DFT results

[r2SCAN] NaPSe3 (space group C2/m), (010) slab, 7.7 Å film: ionization energy = 4.67 eV